Calculated properties

compound  symmetry  case  method  calculated E_g [eV]
PH4Br  P4/nmm  sheet, 2 layers  PBEsol+D3(BJ)  4.1
TiCoAs  Pnma  -  MS-B86bl  0.0
Ba2OsRhO6  R-3  -  OFR2  0.0
Y₈Ag₂Ga  -  (100)-oriented film, about 8 Å thick, orientation given in the ordered crystal's axes, with cadmium in place of the outermost silver  GGA-PBEsol  0.0
IrNi₃(110) surface  P4/mmm  d_slab = 7.3 Å  HSE  0.0
SrPt2ZnGe  I-4m2  (100) surface, 4.3 Å film  HSE  0.0
Cd₈SeS₃Te₄  Pm  -  PBEsol0  1.4
Fe₂PtPdNi₂(101) surface  P4/mmm  d_slab = 10.2 Å  HSE12s  0.0